Simulation summary

| formula | symmetry | system | functional | remark | result |
|---|---|---|---|---|---|
| H diffusion from a deeper to a shallower site at Co/Si-terminated CoSi2(110) | - | H coverage 1.2 nm⁻², lowest-energy subsurface site (depth ≤ 2.15 Å) → lowest-energy adsorption site | RPBE on rescaled rev-vdW-DF2 geometries | not checked against measurements | zero-point-exclusive overall barrier height 0.05 eV |
| aqueous reaction Si(NH2)3-N(SiH3)2 + H3PO4 + H3O⁺ (Si–N cleavage, silicon nitride cluster model) | - | microsolvated by 3 additional H2O, c(preassociated etchant) = 1 mol/L, associative path | ωB97M-V/C-PCM//B3LYP-D4 | this method missed its lab check; the change with temperature is unreliable; probably overstates the barrier, as another protonated group would leave first; ωB97M-V's Si-N barriers are far below those from measured etch rates | common logarithm of the transition-state theory (TST) rate per bond per second with 1 molar pre-associated etchant at 80 °C 1.8; common logarithm of the transition-state theory (TST) rate per bond per second with 1 molar pre-associated etchant at 160 °C 3.6 |
| wurtzite AlN with 16.7% Mg and 16.7% Hf on the cation sublattice | - | (0001) film, 0% epitaxial strain, one Al32Mg8Hf8N48 SQS supercell | r2SCAN+rVV10 | - | mean Bader charge on Al atoms 2.49 e; mean Bader charge on Mg atoms 1.69 e; mean Bader charge on Hf atoms 2.32 e; mean Bader charge on N atoms -2.33 e |
| cation-deficient rocksalt Al0.67Sc0.33N with 6.25% Ge and 2.08% compensating vacancies on the cation sublattice | - | fully relaxed Al28Sc16Ge3N48 supercell, one special quasi-random structure | HSE06 on r2SCAN+rVV10 geometries | the same calculation in r2SCAN+rVV10 missed its lab check | total energy relative to the wurtzite structure 133.7 meV per formula unit |
| wz-Al0.67Sc0.33N with a cation-site La concentration of 16.7% | - | 0 GPa, one Al24Sc16La8N48 quasirandom supercell, spatially uniform +P to −P switching through P6_3/mmc | r2SCAN+rVV10 | this method missed its lab check; real films switch at far lower fields | intrinsic coercive field for forward switching, from the steepest slope of the energy path 25.2 MV/cm; intrinsic coercive field for backward switching, from the steepest slope of the energy path 25.8 MV/cm |
| the product complex of the gas-phase ligand exchange WOCl4 + AlH3 → WH(O)Cl3 + AlH2Cl | - | singlet | PBE0-D3(BJ)//ωB97X-D3(BJ) | not checked against measurements | H − H(separated reactants) at 298 K -172.8 kJ mol⁻¹ |
| 4H-carborundum | - | tungsten-for-silicon substitution, at the k site of Si, total magnetic moment 1 μ_B for q = +1 and 2 μ_B for q = 0 | HISS | such barriers missed their lab check, and real ones can be far lower | classical barrier for electron capture at charge state +1 (configuration-coordinate diagram) 1.82 eV; Marcus electron-capture barrier, q = +1 1.40 eV; Marcus barrier height for hole trapping at the defect with charge 0 1.58 eV |
| bare monoclinic HfO2(-111) | - | Hf atom (bonded to 3 N and 5 C, and to 2 O of the surface) of intact adsorbed HfCp(NMe2)3, coverage 0.76 per nm² | HSE06 ΔSCF on r2SCAN+rVV10 geometries | not checked against measurements; less sure for a transition metal in a compound | Hf 4f7/2 XPS chemical shift relative to hafnium bonded to 3 N and 5 C in gaseous cyclopentadienyl tris(dimethylamino)hafnium 0.73 eV |
| glassy In2O3 | - | O atom (bonded to 4 In; 2.80 Å from the defect) at an O vacancy holding two H (charge 0; as two H on metals; the missing O was bonded to 4 In; nearest metals In at 2.1 Å, In at 2.4 Å, In at 2.7 Å, In at 2.8 Å and In at 3.5 Å) | HSE06 on r2SCAN geometries | such values missed their lab check; a learned potential made the glass; includes a lasting rearrangement of the glass | ¹⁷O quadrupole coupling constant (C_Q) -2.47 MHz |
| gaseous HfI3 | - | name: hafnium triiodide | PBE0-D3(BJ)//ωB97X-D3(BJ) | not checked against measurements; a ground state's spin is unsure; probably a little low, as the bonds to iodine come out too short | negative-ion vertical detachment energy 1.53 eV |
| pair of neutral Cu and Rh atoms in vacuum | - | lowest electronic state identified | scalar-relativistic r2SCAN | - | highest occupied one-electron energy level at an internuclear separation of 0.3 Å -4.86 eV; highest occupied one-electron energy level at an internuclear separation of 0.35 Å -5.16 eV; highest occupied one-electron energy level at an internuclear separation of 0.4 Å -5.19 eV; highest occupied one-electron energy level at an internuclear separation of 0.45 Å -4.91 eV; highest occupied one-electron energy level at an internuclear separation of 0.5 Å -4.28 eV; highest occupied one-electron energy level at an internuclear separation of 0.6 Å -4.66 eV |
| a-InZnO (In:Zn = 1:1) | - | Zn atom (bonded to 5 O; 2.76 Å from the defect) at interstitial H (charge +1; as a hydroxyl; nearest metals Zn at 2.2 Å, Zn at 2.3 Å, In at 2.4 Å, Zn at 2.8 Å and In at 2.9 Å) | LAK on r2SCAN geometries | such values missed their lab check; a learned potential made the glass | nuclear quadrupole coupling constant C_Q of ⁶⁷Zn -10.9 MHz |
| gaseous ZrCl2(NEt2)⁻ | - | singlet, anion of: dichloro(diethylamido)zirconium | B2GP-PLYP-D3(BJ)//ωB97X-D3(BJ) | - | singlet–triplet electronic energy gap (ET − ES) 0.28 eV |
| HI molecule in water | - | singlet | ωB97M-V/SMD//B3LYP-D4 with 12 explicit outer waters | a species often fell apart among outer waters | average total IAO charge on the outer-sphere water molecules 0.00 e |
| amorphous Al2O3 with 7.2 OH per nm² | - | reaction [C2H5O]* + Hf(NMe2)4 → NMe2* + [C2H5O]Hf(NMe2)3 (Hf(NMe2)4 = tetrakis(dimethylamido)hafnium) at a full inhibitor layer of ethanol (bound by EtOH + OH* → C2H5O* + H2O; 5.4 per nm²), 1.11 nm² cell | ωB97M-V//r2SCAN+rVV10 | not checked against measurements; in the adsorbed product the ligand only bridges to the surface; one patch of a glass that a learned potential made; the slab has a lower form | energy of the adsorbed products relative to the separated reactants -0.38 eV |
| c-boron monoarsenide | - | chlorine interstitial | DD-RSH-CAM | a lower state may be missing; not converged with the cell's size; this method missed its lab check | acceptor ionization energy (0/-1) 1.28 eV; Ec − ε(0/-1) 0.51 eV |
| gaseous CH3CHCHCCH | - | N2 bath gas at 100 Pa, reactant at 10 Pa | unimolecular rate theory on ωB97M-V//PBE0-D3(BJ) | this method missed its lab check on main-group rates; faster routes may be missing | log k upper limit (base 10, k in s⁻¹) for total one-step unimolecular decomposition at 100 °C -32.0; log k upper limit (base 10, k in s⁻¹) for total one-step unimolecular decomposition at 200 °C -21.7; log k upper limit (base 10, k in s⁻¹) for total one-step unimolecular decomposition at 300 °C -15.0; log k upper limit (base 10, k in s⁻¹) for total one-step unimolecular decomposition at 400 °C -10.2; temperature giving an upper bound of 0.01 s⁻¹ on the total first-order rate constant for one-step unimolecular decomposition 690 °C |
| the reaction Sc(acac)* + H* → Sc* + Hacac* on Sc/Si-terminated ScSi(010) (axes c < a < b) | - | Hacac: acetylacetone (enol), acac: acetylacetonate | optB88-vdW//rev-vdW-DF2 | this method puts whole depositions too far uphill; the program warned about an electronic state | ΔE_rxn (species adsorbed separately) 3.03 eV |
| Zr2Si | I4/mcm | interstitial Si | DFT-r2SCAN | this method missed its lab check on diffusion in compounds | activation energy for migration along [001] 0.47 eV; Q∥c (formation plus migration), stoichiometric crystal at 300 °C 4.42 eV |
| SiHCl3 adsorbed on bare Ni(111) | - | coverage 1.20 per nm², intact | vdW-DF2 | the same calculation in r2SCAN+rVV10 missed its lab check; at best metastable, as a reacted form is lower in r2SCAN+rVV10 | adsorption energy (negative if bound) -0.38 eV |
| Al–Br bond cleavage (Al(N(CH3)2)2Br* → Al(N(CH3)2)2* + Br*) on the Al/Sc termination of Al3Sc(111) | - | - | rev-vdW-DF2 | - | Al-Br separation at the saddle point for the dissociating bond 2.93 angstrom; imaginary frequency of the transition state (magnitude, rigid slab) 40 cm-1; net Bader charge on the adsorbate in the activated complex -0.67 e; ZPE difference between transition state and initial state -0.05 eV |
| copper (Cu) | Fm-3m | unsupported (110) film with a thickness of 0.88 nm, made, 7-layer slab at 300 K, current in the [001] direction | PBEsol on rescaled r2SCAN geometries | not checked against measurements | ballistic conductance per unit width 11.1 G₀/nm; specific ballistic conductance Gb/A 0.978 ×10¹⁵ S/m²; specific ballistic conductance (G/A) divided by its bulk value 0.875; bulk-normalized conductivity (CRTA, same τ as bulk) 0.775 |
| OH-covered Cu2O(100) (5.6 bridging OH per nm²), a model for native Cu oxide | - | reaction C2H5O* + H2 → EtOH + H* at a full inhibitor layer of ethanol (bound by EtOH + OH* → C2H5O* + H2O; 5.6 per nm²), 1.43 nm² slab cell, gas phase at 10 Pa | transition-state theory on r2SCAN+rVV10 | this method missed its lab check on layers' densities and losses | base-10 logarithm of the per-site net rate in s⁻¹ at 150 °C, assuming no competing reactions -10.5; base-10 logarithm of the per-site net rate in s⁻¹ at 250 °C, assuming no competing reactions -8.0; base-10 logarithm of the per-site net rate in s⁻¹ at 350 °C, assuming no competing reactions -6.3; base-10 logarithm of the per-site net rate in s⁻¹ at 450 °C, assuming no competing reactions -5.0 |
| cleavage of chain-like *C6 into 2 *CCC on the (211) facet of Ir | - | chain-C6: a chain of bare carbon atoms | r2SCAN+rVV10//rev-vdW-DF2 | not checked against measurements | ΔE_rxn (species adsorbed separately) -0.29 eV |
| magnesium monoxide (MgO) | Fm-3m | oxygen recoil atom, coordination 6 Mg, 184-atom box, 0 K, recoil angle ≈3° to [211] and 33° to a PKA-to-neighbor bond vector, impact parameter b = 1.1 Å for Mg 1.8 Å ahead | r2SCAN molecular dynamics | this method missed its lab check in oxides; the pseudopotentials are a few % off in the closest collision; from the kinematics of one head-on collision with a free atom | minimum incident Xe ion energy to transfer the threshold displacement energy (any surviving defect) 183 eV; knock-on threshold Eth (incident electron energy, any stable defect) 377 keV |
| single Ru adatom on Ta(110) with Zn in a quarter of its top layer | - | - | transition-state theory on r2SCAN+rVV10 | not checked against measurements; the added element's arrangement is assumed | rate constant k_hop(25 °C) per path, easiest direction 1.5e-08 s⁻¹; rate constant k_hop(100 °C) per path, easiest direction 0.00019 s⁻¹; rate constant k_hop(250 °C) per path, easiest direction 8.5 s⁻¹; rate constant k_hop(400 °C) per path, easiest direction 3300 s⁻¹ |
| monoclinic (P21/c) ZrO2 with Ga on 12.5% of the cation sites and compensating vacancies on 3.12% of the O sites | - | clamped to the polar phase's (111) plane at -2% biaxial strain, in its own lowest orientation, one quasi-random Zr28Ga4O62 cell | HSE06 on r2SCAN+rVV10 geometries | not checked against measurements; the monoclinic phase is strongly distorted | calculated electronic band gap (counting any defect levels) 5.23 eV |
| ScPdGe | P-62m | r2SCAN-relaxed structure | PBEsol + Boltzmann transport with a constant relaxation time | the same calculation in r2SCAN missed its lab check on Hall coefficients for a constant mean free path | ordinary low-field Hall coefficient RH for B ∥ a at 295 K (negative for electrons) 1.82 ×10⁻¹⁰ m³/C; 295 K low-field ordinary Hall coefficient (B along c, electrons negative, holes positive) 0.352 ×10⁻¹⁰ m³/C; low-field ordinary Hall constant at 295 K, averaged over field directions (positive if hole-like) 1.33 ×10⁻¹⁰ m³/C |
| Co(0001) (clean surface) | - | C atom (in CO; bonded to O, and to Co of the surface) of reacted W(CO)6 (split into C5O5W (on Co) and CO (on Co)), coverage = 1.19/nm2 | PBEsol ΔSCF on r2SCAN+rVV10 geometries | its lab check passed, but had no case like this; other products may be lower | C 1s binding energy (referenced to the Fermi level, calibrated to one measured line) 285.78 eV |
| gaseous BiPh3 | - | name: triphenylbismuth | ωB97X-D3(BJ) | - | Bi Hirshfeld charge 0.36 e; Hirshfeld charge on each phenyl ligand -0.12 e |
| gaseous TaCl2 | - | name: tantalum dichloride | B2GP-PLYP-D3(BJ)//ωB97X-D3(BJ) | the doublet is spin-contaminated, so the true gap may differ much; a ground state's spin is unsure | electronic energy of the doublet relative to the quartet 0.13 eV |
| gas-phase dissociative ionization e⁻ + ZrCl3(NHtBu) → ZrCl2(NHtBu)⁺ (rearranged) + Cl + 2 e⁻ | - | - | PBE0-D3(BJ)//ωB97X-D3(BJ) | not checked against measurements | 0 K thermochemical threshold energy 11.52 eV |